Calculated properties

1. Mg3O6W (space group R3, #146): HSE electronic contribution to the dielectric constant 3.64, minimum optical phonon frequency at q = 0 189 1/cm, maximum phonon frequency ω_max at Γ (with NAC) 853 1/cm
2. Al4Bi2O9 (space group Pbam, #55): r²SCAN electronic contribution to the dielectric constant 3.95, minimum optical phonon frequency at q = 0 62 1/cm, maximum phonon frequency ω_max at Γ (with NAC) 949 1/cm
3. CeTh7O16 (space group R-3m): r²SCAN electronic contribution to the dielectric constant 4.80, minimum optical phonon frequency at q = 0 41 1/cm, maximum phonon frequency ω_max at Γ (with NAC) 574 1/cm
4. Ca2HfO6Zr (space group P2_1/c, #14): r²SCAN electronic contribution to the dielectric constant 4.18, minimum optical phonon frequency at q = 0 91 1/cm, maximum phonon frequency ω_max at Γ (with NAC) 782 1/cm
5. ilmenite-type NaNbO3 (space group R-3): r²SCAN electronic contribution to the dielectric constant 3.74, minimum optical phonon frequency at q = 0 166 1/cm, maximum phonon frequency ω_max at Γ (with NAC) 812 1/cm
6. O7Pb2Si2Zn (space group P-42_1m, #113): r²SCAN electronic contribution to the dielectric constant 3.74, minimum optical phonon frequency at q = 0 35 1/cm, maximum phonon frequency ω_max at Γ (with NAC) 1068 1/cm
7. Ca9O12Y2 (space group C2/m, #12): HSE electronic contribution to the dielectric constant 3.32, minimum optical phonon frequency at q = 0 96 1/cm, maximum phonon frequency ω_max at Γ (with NAC) 586 1/cm
8. orthorhombic O5TiY2: r²SCAN electronic contribution to the dielectric constant 4.13, minimum optical phonon frequency at q = 0 87 1/cm, maximum phonon frequency ω_max at Γ (with NAC) 884 1/cm
9. Sc2Hf2O7 (space group C2221): HSE electronic contribution to the dielectric constant 4.15, minimum optical phonon frequency at q = 0 -73 1/cm, maximum phonon frequency ω_max at Γ (with NAC) 856 1/cm
10. Al2O5Te (space group P-1, #2): r²SCAN electronic contribution to the dielectric constant 3.70, minimum optical phonon frequency at q = 0 115 1/cm, maximum phonon frequency ω_max at Γ (with NAC) 821 1/cm
11. Ba3Mo2O9 (space group P6_3/mmc, #194): r2SCAN+U electronic contribution to the dielectric constant 3.78, minimum optical phonon frequency at q = 0 -99 1/cm, maximum phonon frequency ω_max at Γ (with NAC) 876 1/cm
12. strontium metatantalate (SrTa2O6) (space group P-31m, #162): HSE electronic contribution to the dielectric constant 3.55, minimum optical phonon frequency at q = 0 22 1/cm, maximum phonon frequency ω_max at Γ (with NAC) 781 1/cm
13. Au2Ba4O6W (space group P-3m1, #164): r²SCAN electronic contribution to the dielectric constant 4.31, minimum optical phonon frequency at q = 0 17 1/cm, maximum phonon frequency ω_max at Γ (with NAC) 800 1/cm
14. B2Hf2O7 (space group Pnma, #62): HSE electronic contribution to the dielectric constant 3.72, minimum optical phonon frequency at q = 0 80 1/cm, maximum phonon frequency ω_max at Γ (with NAC) 1206 1/cm
15. O7W2 (space group I-4, #82): HSE06, on the structure from r2SCAN electronic contribution to the dielectric constant 4.20
16. beryllium silicon nitride (BeSiN2) (space group Pmc2_1, #26): HSE electronic contribution to the dielectric constant 4.23, minimum optical phonon frequency at q = 0 271 1/cm, maximum phonon frequency ω_max at Γ (with NAC) 1110 1/cm
17. HfO5Sc2 (space group Cmcm, #63): r²SCAN electronic contribution to the dielectric constant 3.88, minimum optical phonon frequency at q = 0 90 1/cm, maximum phonon frequency ω_max at Γ (with NAC) 829 1/cm
18. Ca2YGa3HfSi2O14 (space group C2): HSE electronic contribution to the dielectric constant 3.16, minimum optical phonon frequency at q = 0 68 1/cm, maximum phonon frequency ω_max at Γ (with NAC) 1042 1/cm
19. CoHfLa2O6 (space group P2_1/c, #14): HSE06, on the structure from r2SCAN+U+rVV10 electronic contribution to the dielectric constant 4.38